Computed values

crystal & case & theory & remark & result \\
\hline
β-Si3N4(0001) with 6.0 NH2 and 6.0 NH per nm² & C atom (in a molecule with no bond to the surface; bonded to 3 H and C; one of 4 alike) of intact adsorbed Zr(NEtMe)4, coverage 0.67 per nm² & HSE06 ΔSCF on r²SCAN+rVV10 geometries & not checked against measurements & shift in C 1s core-electron binding energy from that of C bonded to 3 H and C in gas-phase Zr(NEtMe)4 -0.80 eV \\
Si(100)-(2×1), with one H on each dimer atom & C atom (in C9H17N2Zr; bonded to H, 2 C and Zr; one of 5 alike) of the adsorbed product of the step Si-H* + ZrCp(NMe2)3 → Si-Zr(C5H5)(NMe2)2* + HNMe2, coverage 0.85 per nm² & PBEsol ΔSCF on r²SCAN+rVV10 geometries & not checked against measurements; the product may have lower forms & core-level C 1s binding-energy shift relative to C bonded to H, 2 C and Zr in gaseous ZrCp(NMe2)3 -0.15 eV \\